Simulation summary

Within r2SCAN+rVV10, ordered Zr0.5Ti0.5Te3 (space group Pm) is found to have a softest optical mode frequency at q = 0 (negative if unstable) of 36.73 cm^-1.

TaNi2As2 (space group P-3m1) was studied in PET-OMat-S (machine-learned potential), where its softest optical mode frequency at q = 0 (negative if unstable) equals 92.36 cm^-1.

RbBrF2 (space group R-3m) (-2.25% biaxial strain in the (0001) plane) was studied in HISS, where its softest optical mode frequency at q = 0 (negative if unstable) equals 76.66 cm^-1.

Within rVV10, NbN2F4 (space group P-1) is found to have a softest optical mode frequency at q = 0 (negative if unstable) of 26.46 cm^-1.